Ta4InC2 (Cmcm) by r2SCAN meta-GGA => magnetic moment 0.00 μB per atom
Sm-type Li by optB86b-vdW => magnetic moment 0.00 μB per atom
O6PdSrTe (P312, trigonal) by r2SCAN+rVV10 => magnetic moment 0.00 μB per atom
NbPd2 (Immm) by r2SCAN meta-GGA => magnetic moment 0.00 μB per atom
ordered In0.125Ga0.875Bi (F-43m, cubic) by r2SCAN+rVV10 => magnetic moment 0.00 μB per atom
Be2PtTa2 (P4/mbm, tetragonal) by r2SCAN meta-GGA => magnetic moment 0.00 μB per atom
Y2ScTe4 (C2/m) by DFT (PBEsol) => magnetic moment 0.00 μB per atom
UNi8 (I4/mmm) by r2SCAN meta-GGA => magnetic moment 0.00 μB per atom
Y3O4Cl (Cmcm) by r2SCAN meta-GGA => magnetic moment 0.00 μB per atom
NaCuZrSe3 (Pnma) by r2SCAN meta-GGA => magnetic moment 0.00 μB per atom
spinel MgV2O4 (Fd-3m) by r2SCAN meta-GGA => magnetic moment 0.00 μB per atom
SrSn3S4 (Pm) by HSE06 hybrid DFT => magnetic moment 0.00 μB per atom
BaC4O4 (I4/mcm) by r2SCAN meta-GGA => magnetic moment 0.00 μB per atom
CaFeLaMoO6 (Pc, monoclinic) by r2SCANh => magnetic moment 0.30 μB per atom
Hf3SnO8 (P1) by r2SCANh => magnetic moment 0.00 μB per atom
B3F2LiNd6O13 (C2/c, monoclinic) by r2SCAN meta-GGA (remark: 4f moments left out) => magnetic moment 0.00 μB per atom